Task: estimate the G0W0@r²SCAN result for Na2HfSe3 (R-3) (gap: G0W0).
Answer: calculated minimum direct G0W0 band gap without excitonic effects 3.26 eV

Task: estimate the G0W0@r²SCAN result for Ti3K2O7 (P21/m, no. 11) (gap: G0W0).
Answer: calculated minimum direct G0W0 band gap without excitonic effects 5.27 eV